SiH3(NiPr2) on p(2×1)-O/W(110), 0.5 ML O in threefold hollows (molecular adsorption, coverage 0.88 nm⁻²) was studied in rev-vdW-DF2 (remark: at best metastable, as a reacted form is lower in r2SCAN+rVV10), where its shortest interfacial H-W bond, adsorbate H to substrate W equals 1.93 Å.